the loss of one CH3CH(CH2)CH3 ligand from Al(CH3CH(CH2)CH3)2(Cp)* to give Al(CH3CH(CH2)CH3)(Cp)* and CH3CH(CH2)CH3* on the Al/Ru termination of RuAl(110) was studied in optB88-vdW//rev-vdW-DF2 (remark: the same calculation in rev-vdW-DF2 missed its lab check; the barrier may be too low, as DFT didn't follow the whole path), where its TS energy vs. gas-phase reactant equals -2.63 eV.
Within r2SCAN+rVV10//rev-vdW-DF2, the reaction CH3OH* → CH3* + OH* on Ir(111) precovered with 9.7 O per nm² (1.03 nm² cell) (remark: the same calculation in rev-vdW-DF2 missed its lab check on clean surfaces' barriers; the barrier may be too high, as the path starts above the reactants' lowest state; the layer rearranges into a higher form than its reference, and a lower one may exist; the search may have missed a lower arrangement of the layer) is found to have a TS energy vs. gas-phase reactant of 1.63 eV and an ETS(covered) − ETS(clean), both relative to the gas phase of 0.21 eV.
Within r2SCAN+rVV10//rev-vdW-DF2, CH3CH2I* dissociation to C2H5* + I* on CH2CHCHCH2/Mo(110) with 1.8 CH2CHCHCH2 species/nm² (1.12 nm² cell) (remark: the same calculation in rev-vdW-DF2 missed its lab check on clean surfaces' barriers; the layer has a lower arrangement that the search missed; any barrier to entering the layer is left out; the saddle is mainly another motion than the bond's breaking; further bonds break past the saddle) is found to have a TS energy vs. gas-phase reactant of -1.19 eV.
the reaction HCOOH* → HCO* + OH* on Ru(0001) precovered with 1.3 cod per nm² (1.59 nm² cell, cod: 1,5-cyclooctadiene) was studied in rev-vdW-DF2 (remark: this method missed its lab check on clean surfaces' barriers; any barrier to entering the layer is left out), where its TS energy vs. gas-phase reactant equals -0.57 eV.
Within RPBE//rev-vdW-DF2, the surface reaction SiHCl3* → SiHCl2* + Cl* on silicon-terminated NbSi2(10-12) precovered with 7.8 CH3/nm² (1.53 nm² cell) (remark: the barrier may be too high, as the path starts above the reactants' lowest state; the surface itself rearranges; the layer rearranges into a higher form than its reference, and a lower one may exist; may include a further rebuilding of the surface; the barrier may be too low, as DFT didn't follow the whole path) is found to have a TS energy vs. gas-phase reactant of 3.15 eV.
Within r2SCAN+rVV10//rev-vdW-DF2, the reaction Rh(EtCp)(chd)* → Rh(cyclo[CH2CHCHCHCHCH])(EtCp)* + H* on Rh(211) precovered with 7.9 O per nm² (1.78 nm² cell, chd: 1,3-cyclohexadiene) (remark: the same calculation in rev-vdW-DF2 missed its lab check on clean surfaces' barriers; the layer rearranges into a higher form than its reference, and a lower one may exist; the slab's lower magnetic state isn't used) is found to have a TS energy vs. gas-phase reactant of -0.83 eV and an ETS(covered) − ETS(clean), both relative to the gas phase of 2.85 eV.
the reaction AlH(CH3)2* → Al(CH3)2* + H* on Al-terminated γ-TiAl(110) precovered with 7.3 Br per nm² (1.37 nm² cell) was studied in rev-vdW-DF2 (remark: this method missed its lab check on clean surfaces' barriers; the layer has a lower arrangement that the search missed; the barrier may be too high, as the path starts above the reactants' lowest state; the saddle has no imaginary mode on a rigid slab; the surface itself rearranges; may include a further rebuilding of the surface; any barrier to entering the layer is left out), where its TS energy vs. gas-phase reactant equals -0.62 eV.
Within RPBE//rev-vdW-DF2, the reaction RuCl2(CO)3* → RuCl2(CO)2* + CO* on Ru/Si-terminated CsCl-type RuSi(110) precovered with 5.1 Cl per nm² (0.97 nm² cell) (remark: the saddle has no imaginary mode on a rigid slab; the layer rearranges into a higher form than its reference, and a lower one may exist) is found to have a TS energy vs. gas-phase reactant of 1.17 eV and an ETS(covered) − ETS(clean), both relative to the gas phase of 2.00 eV.
the reaction SiH3CH3* → SiH2CH3* + H* on Si-terminated tetragonal MoSi2(112) precovered with 5.6 I per nm² (1.24 nm² cell) was studied in rev-vdW-DF2 (remark: this method missed its lab check on clean surfaces' barriers; the barrier may be far too high, as the path may not begin at the reactant's lowest pose; the surface itself rearranges; the layer rearranges into a higher form than its reference, and a lower one may exist; the search may have missed a lower arrangement of the layer), where its TS energy vs. gas-phase reactant equals 0.76 eV.
the elementary step Al(CH3)2Cl* → Al(CH3)Cl* + CH3* on RhAl(110) (Al/Rh termination) precovered with 5.9 Cl per nm² (1.01 nm² cell) was studied in r2SCAN+rVV10//rev-vdW-DF2 (remark: the same calculation in rev-vdW-DF2 missed its lab check on clean surfaces' barriers; the barrier may be too high, as the path starts above the reactants' lowest state; the layer rearranges into a higher form than its reference, and a lower one may exist), where its TS energy vs. gas-phase reactant equals -0.67 eV and its ETS(covered) − ETS(clean), both relative to the gas phase equals 1.17 eV.
the surface step SiH3N(CH3)2(ads) → N(CH3)2(ads) + SiH3(ads) on Ni/Si-terminated NiSi(111) with a preadsorbed iPr-amd coverage of 1.3 nm⁻² (1.54 nm² cell, iPr-amd: N,N'-diisopropylacetamidinate) was studied in optB88-vdW//rev-vdW-DF2 (remark: the same calculation in rev-vdW-DF2 missed its lab check on clean surfaces' barriers; only an estimate, as no saddle converged), where its TS energy vs. gas-phase reactant equals -0.48 eV.
Within r2SCAN+rVV10//rev-vdW-DF2, the elementary step Ni(CH2CHCH2)2* → Ni(CH2CHCH2)(CH2CHCH)* + H* on the Si termination of NiSi2(111) at 15.6 nm⁻² Ni precoverage (1.15 nm² cell) (remark: the same calculation in rev-vdW-DF2 missed its lab check on clean surfaces' barriers; the barrier may be too low, as DFT didn't follow the whole path) is found to have a TS energy vs. gas-phase reactant of -2.31 eV.
the elementary step SiH3N(CH3)2* → SiH2N(CH3)2* + H* on CoSi2(111) (Si termination) with acac pre-adsorbed at 3.4 per nm² (1.49 nm² cell, acac: acetylacetonate) was studied in rev-vdW-DF2 (remark: this method missed its lab check on clean surfaces' barriers; the layer has a lower arrangement that the search missed; the surface itself rearranges; counts from the reactant's rearranged layer; the top may be too high, as its layer is in a higher form than the reactant's), where its TS energy vs. gas-phase reactant equals 0.80 eV.
Within rev-vdW-DF2, the reaction Si2Cl6* → SiCl2SiCl3* + Cl* on Ni-terminated δ-Ni2Si(100) (axes b < a < c) precovered with 3.8 Cl per nm² (1.05 nm² cell) (remark: this method missed its lab check on clean surfaces' barriers; the layer rearranges into a higher form than its reference, and a lower one may exist; any barrier to entering the layer is left out; DFT didn't follow the whole path) is found to have a TS energy vs. gas-phase reactant of -0.67 eV.
the reaction Al(N(CH3)2)3* → Al(N(CH3)2)2* + N(CH3)2* on Al-terminated θ-CuAl2(001) precovered with 2.2 hfac per nm² (1.83 nm² cell, hfac: hexafluoroacetylacetonate) was studied in optB88-vdW//rev-vdW-DF2 (remark: the same calculation in rev-vdW-DF2 missed its lab check on clean surfaces' barriers; the layer has a lower arrangement that the search missed; the surface itself rearranges; the layer rearranges into a higher form than its reference, and a lower one may exist; the search may have missed a lower arrangement of the layer), where its TS energy vs. gas-phase reactant equals -0.04 eV.
the splitting of surface-bound SiH2Cl2 into adsorbed SiH2Cl and one chlorine adatom on the silicon-terminated (112) face of tetragonal WSi2 precovered with 6.4 bromine atoms per square nanometer (1.24 nm² cell) was studied in r2SCAN+rVV10//rev-vdW-DF2 (remark: the same calculation in rev-vdW-DF2 missed its lab check on clean surfaces' barriers; the layer has a lower arrangement that the search missed; the surface itself rearranges), where its TS energy vs. gas-phase reactant equals 1.62 eV and its ETS(covered) − ETS(clean), both relative to the gas phase equals 1.44 eV.